SiMe3(NHSiMe3) adsorbed on Si(111), with one Cl on each top Si atom (coverage 0.87 per nm², intact) was studied in r2SCAN+rVV10, where its shortest nonbonded H···Cl distance between adsorbate H and surface Cl equals 2.80 angstrom.

Within r2SCAN ΔSCF on r2SCAN+rVV10 geometries, a C atom (bonded to O and 2 C; one of 2 alike) of intact adsorbed acetylacetone (enol) on hydroxylated m-HfO2(001) slab with 7.6 bridge-bonded OH per nm² of surface (surface coverage 0.95 nm⁻²) (remark: not checked against measurements; at best metastable, as a reacted form is lower; less sure, as electrons probably drifted into a level that the hole pulls down) is found to have a core-level C 1s binding-energy shift relative to C bonded to O and 2 C in gaseous Hacac, C-O 1.25 Å, C-C 1.43 to 1.50 Å of -0.37 eV and a final-state (screening) part of the C 1s shift (relative to C bonded to O and 2 C in gaseous Hacac, C-O 1.25 Å, C-C 1.43 to 1.50 Å) of -1.26 eV.

a bilayer of GaSe-type GaInTe2 (Te-In-Ga-Te from the bottom) on GaSe-type GaInTe2 (Te-Ga-In-Te from the bottom) in AbbA BccB stacking (stacking notation starts at the bottom, capitals mark anions) was studied in DFT-LDA (remark: not checked against measurements), where its energy of the valence band top measured from the vacuum level above equals -5.065 eV and its E_CBM − E_vac (top side) equals -4.223 eV.

Within DFT (r2SCAN), an In atom (bonded to 6 O; 2.64 Å from the defect) at interstitial H (charge +1; as a hydroxyl; nearest metals Zn at 2.5 Å, Zn at 2.6 Å, Zn at 2.6 Å, In at 2.6 Å and In at 2.8 Å) in non-crystalline In-Zn oxide of metal composition In:Zn = 1:1 (remark: such values missed their lab check, which had only other elements; a learned potential made the glass) is found to have a C_Q (e²qQ/h) of ¹¹⁵In of -267 MHz and a quadrupole asymmetry parameter η of 0.83.